DFT results

r²SCAN+rVV10 predicts that the Ga$_{2}$GeS(110) surface (space group I$\bar{4}$2d, tetragonal) has a semilocal electron affinity of 3.97 eV and a semilocal ionisation energy of 5.22 eV.